[LAK on r2SCAN geometries] amorphous InGaZnO4 of low density (5.53 g/cm³), In atom (neighbours O at 2.05, 2.06, 2.11, 2.18 and 2.49 Å; nearest metal Ga at 3.01 Å; 4.38 Å from the defect) at an O vacancy (charge +1; the missing O was bonded to 2 In and 1 Ga; nearest metals In at 2.0 Å, In at 2.2 Å, Ga at 2.8 Å, Zn at 3.8 Å and Zn at 4.0 Å) (remark: a learned potential made the glass; this form is never the stable one in HSE06): s-channel spin population in the atom's projector augmented-wave sphere = 0.003 electrons, p-electron spin moment of the atom within its PAW sphere = -0.001 electrons, d-orbital spin population in the atom's PAW sphere = 0.001 electrons